Calculated properties

CMo2Nb3 [#11] by r²SCAN => total magnetic moment per atom 0.00 μ_B/atom
Co2MgO3 [#36] by HSE06 => total magnetic moment per atom 0.00 μ_B/atom
Fe2GeN4Zn [#166] by r²SCAN => total magnetic moment per atom 0.00 μ_B/atom
LaPt [#194] by r²SCAN => total magnetic moment per atom 0.00 μ_B/atom
As2Be2O7 [#2] by PBEsol => total magnetic moment per atom 0.00 μ_B/atom
BiAl3O6 [Cmc21] by r2SCAN+rVV10 => total magnetic moment per atom 0.00 μ_B/atom
Mg3Sn [#139] by r²SCAN => total magnetic moment per atom 0.00 μ_B/atom
Au3LaO6 [#14] by r²SCAN => total magnetic moment per atom 0.00 μ_B/atom